1. SiCl4 adsorbed on bare Ir(111), coverage 0.98 per nm², intact: r2SCAN+rVV10 (remark: at best metastable, as a reacted form is lower in r2SCAN+rVV10) d_min(Cl_ads-Ir_surf) 2.42 angstrom, d_min(Si_ads-Ir_surf) 2.33 angstrom, largest Δd(Si-Cl) on adsorption 0.337 angstrom